[RPBE] NiFe (Cccm), (001) surface, 3.7 Å film: density of states within about 0.2 eV of the Fermi energy = 1.229 states/eV per atom, spin polarization near EF = -71.92 %, highest spin moment of any atom = 3.078 μB
[r2SCAN meta-GGA] ordered InAs0.75Sb0.25 (Cm, no. 8), neutral Sb antisite on the As site (Sb(As)) (site 2 of 4), 32-atom supercell: average outward displacement of the defect's nearest neighbors = 0.121 Å, displacement d_max of the most displaced host atom = 0.160 Å